The (010) surface of Ag2AuGaF6 (C2/m) (8.5 Å film) was studied in HISS, where its electron affinity equals 4.01 eV.
The Au_Pt defect in L12 Pt₃Sn (Pm3̄m) (dopant: Au, 16.7%) was studied in DFT-PBEsol, where its density of states within about 0.4 eV of the Fermi level equals 0.453 states/eV per atom.